Calculated properties

At the a dielectric-dependent hybrid + SOC level, La0.5Bi0.5Al0.75Sc0.25O3/LaAlO3 on La0.5Bi0.5Al0.75Sc0.25O3(001) (remark: this method failed a lab check: barrier for electrons) shows a CBO (LaAlO3 relative to La0.5Bi0.5Al0.75Sc0.25O3) of 1.25 eV. According to r2SCAN+rVV10, a monoclinic MgGeO3(110)/trigonal SrMg2As2(0001) stack has a work per unit area to separate the interface into two free surfaces of 0.766 J/m^2, a shortest interatomic distance across the interface of 1.97 Å and an interface dipole of 0.00506 eV.